DFT results

crystal & symmetry & case & theory & remark & result \\
\hline
gas-phase insertion pathway from Al(CH$_3$)$_3$ + SiH$_2$ to Al(SiH$_2$CH$_3$)(CH$_3$)$_2$ & - & - & CCSD(T)//ωB97X-D3(BJ) & - & enthalpy change from reactants to products at 298 K -216.0 kJ mol⁻¹ \\
a-InGaZnO$_4$ model prepared by cooling at 3 K/ps & - & Ga atom (bonded to 4 O; 2.80 Å from the defect) at interstitial H (charge -1; as H on metal; nearest metals Zn at 1.6 Å, Zn at 1.8 Å, Ga at 2.8 Å, Ga at 3.0 Å and In at 3.1 Å) & HSE06 on r2SCAN geometries & such values missed their lab check; a learned potential made the glass; usually not the lowest form at this charge & C_Q (e²qQ/h) of ⁷¹Ga 27.8 MHz \\
amorphous indium gallium zinc oxide with an atomic ratio of In:Ga:Zn = 2:1:1 & - & O atom (neighbours Ga at 1.83 Å (which has 3 O), Zn at 1.93 Å (4 O), Zn at 1.99 Å (5 O); 2.6 Å from the defect) at an O vacancy holding one H (charge -1; as H on metal; the missing O was bonded to 2 In and 1 Ga; nearest metals In at 1.9 Å, Ga at 2.1 Å, In at 2.3 Å, Zn at 2.7 Å and Zn at 3.2 Å) & HSE06 ΔSCF on r2SCAN geometries & not checked against measurements; a learned potential made the glass; it may ionize in a larger cell; metals trap two of the electrons, and in HSE06 such forms are almost never as stable as charge +1; without the cell's charged background, about 0.2 eV higher per unit of positive charge & O 1s core-level shift (CLS) from the mean O binding energy in the pristine film -0.29 eV \\
single Al atom adsorbed on the bcc Mo(211) surface in each periodic cell & - & periodic surface cell of 146 Å² & PBEsol + Boltzmann transport & the same calculation in r2SCAN missed its lab check & fraction of drift momentum lost in surface scattering, 1 - p (0 if specular) 0.595; resistivity increase due to surface scattering times film thickness, per surface, for thick films, averaged over the direction of current flow 6.63 μΩ cm nm; thickness-normalised excess resistivity Δρ·d for one surface of a thick film, current in the [1$\bar{1}$$\bar{1}$] direction 5.87 μΩ cm nm; thickness-normalised excess resistivity Δρ·d for one surface of a thick film, current in the [01$\bar{1}$] direction 7.39 μΩ cm nm; diffuse scattering cross-section per defect, σ$_{diff}$ 24.5 Å²; increase in ρt over the clean surface, normalized to 1 defect per nm² 2.73 μΩ cm nm \\
the reaction CH2C(O)CHC(CH2)O* → CH2C(O)CHC(CH)O* + H* on Rh(111) & - & - & r2SCAN+rVV10//rev-vdW-DF2 & not checked against measurements; the slab's lower magnetic state isn't used & ΔE$_r$ (each adsorbed species calculated separately) 0.63 eV \\
Rh_5/O-TiN(111) (full O layer on the next N sites) & - & lowest-energy structure found, unreacted with the surface & DFT (PBEsol) & the same calculation in r2SCAN+rVV10 missed its lab check; rests on an intact structure that is metastable against reacting with the surface; an idealized termination & energy per atom to break the cluster up completely into isolated adatoms on the surface 0.91 eV; dissociation energy for loss of one atom as an isolated adatom 2.21 eV; E$_{form}$ per atom (vs. bulk metal) 2.48 eV; average binding energy per atom of the supported cluster, free-atom reference (positive = bound) 4.19 eV; splitting energy into 3-atom + 2-atom adsorbed clusters 3.37 eV \\
isolated neutral Co–As atom pair & - & lowest state identified, atoms colliding head-on, vs. initial relative kinetic energy & scalar-relativistic Hartree-Fock & not checked against measurements & r$_{min}$ at 3000 eV 0.3895 angstrom \\
polar o-Hf$_{0.5}$Zr$_{0.5}$O$_2$ with 3.12% of the cations replaced by Te & - & all stresses relaxed to zero, one SQS model Zr$_{16}$Hf$_{15}$TeO$_{64}$, homogeneous (not domain-wall) switching with polar and spacer layers swapped & r2SCAN+rVV10 & not checked against measurements; another path to the same state is lower & energy barrier for polarization reversal 99.2 meV per formula unit \\
gas-phase dissociative ionization e⁻ + SiCpCl3 → SiCl3 + Cp⁺ + 2 e⁻ & - & - & PBE0-D3(BJ)//ωB97X-D3(BJ) & not checked against measurements & thermochemical threshold at 0 K 11.30 eV \\
h-BN & P6$_3$/mmc & tungsten in an interstitial position & G₀W₀@r2SCAN + r2SCAN+rVV10 relaxation energies & a lower state may be missing; spin-orbit coupling matters here, and is left out; less sure for a partly filled d or f shell; the host's gap may be too narrow; not converged with the cell's size; not checked against measurements & (1+/0) charge transition level above the VBM 3.13 eV \\
an isolated pair of neutral Na and Al atoms & - & lowest electronic state found, relative to the separate atoms & scalar-relativistic Hartree-Fock & not checked against measurements & interaction potential at an internuclear distance of 0.1 Å 10706.8 eV; interaction potential at an internuclear distance of 0.125 Å 7525.3 eV; interaction potential at an internuclear distance of 0.15 Å 5567.8 eV; interaction potential at an internuclear distance of 0.2 Å 3331.4 eV; interaction potential at an internuclear distance of 0.25 Å 2116.4 eV; interaction potential at an internuclear distance of 0.3 Å 1401.8 eV \\
corundum (Al$_2$O$_3$) & - & complex formed by aluminum-site carbon and oxygen-site nitrogen, charge -1, spin 1/2, about C1 symmetry, nucleus: Al with 6 O at 1.75 to 2.12 Å, 3.15 Å from the atom with the most spin & HSE06 hybrid DFT & this charge is never the stable one; the isotropic part lacks core polarization & ²⁷Al Fermi contact coupling A$_{iso}$ 17.5 MHz; axial part b of the aluminum-27 hyperfine interaction (A∥ = A$_{iso}$ + 2b) 1.40 MHz \\